DFT results

Zr3CoAl3Sn2 (P-62m, #189), (10-10) surface plane, 12.1 Å slab by HSE06 hybrid DFT (remark: doubtful) => work function φ 3.78 eV
Ti2NbZn3 (P4/mmm), (110) surface, 7.9 Å film by r2SCAN+D3(BJ) => density of electronic states g(E) within roughly 0.2 eV on either side of the Fermi level 1.046 states/eV per atom